Calculated properties

Crystal; Case; Theory; Remark; 0/-2 trap level above the GaN valence band edge [eV]
O interstitial near the Al2SiO5/GaN(0001) interface; 5.4 Å into the GaN from interface 2, the N face, (000-1), of GaN against Al2SiO5, bonded to 4 Ga at charge +2, bonded to 3 Ga at charge -2; r2SCAN; "one site in one model; the same calculation in HSE06 missed its lab check"; 2.19